RPBE//r2SCAN+rVV10 gives the reaction Al* + 3 F* + 2 NMe3(g) → AlF3(NMe3)2(g) at the added Al atom (originally bonded to 5 F) on α-AlF3 (01-12) surface with one additional AlF3 unit on it (simulation cell with a 1.92 nm² cross-section parallel to the surface) (remark: not checked against measurements) an overall reaction energy per atom removed of -0.07 eV.